Simulation summary

Crystal	Theory	Remark	Result
Si0.21As0.46Se0.33 glass	r2SCAN+rVV10	a learned potential made the glass; this method failed its lab check; its conductivities tend to be low	Allen-Feldman thermal conductivity at 300 K 0.153 W/(m K); thermal diffusivity at 300 K 0.113 mm²/s
Ge0.34As0.2Se0.46 glass	r2SCAN with HSE06's shift	a learned potential made the glass	refractive index at 1550 nm 3.129
Si–C glass (54 at.% Si and 46 at.% C, 2.253 g/cm3)	r2SCAN+rVV10	a learned potential made the glass; this method failed its lab check; its conductivities tend to be low	Allen-Feldman thermal conductivity at 300 K 0.896 W/(m K); thermal diffusivity at 300 K 0.518 mm²/s
Si0.77Sr0.23O1.77 glass	r2SCAN+rVV10	a learned potential made the glass; the cells have voids; this method failed its lab check; its conductivities tend to be low	Allen-Feldman thermal conductivity (100 K) 0.386 W/(m K); Allen-Feldman thermal conductivity (150 K) 0.516 W/(m K); Allen-Feldman thermal conductivity (200 K) 0.607 W/(m K); Allen-Feldman thermal conductivity (250 K) 0.673 W/(m K); Allen-Feldman thermal conductivity (400 K) 0.793 W/(m K); Allen-Feldman thermal conductivity (500 K) 0.838 W/(m K)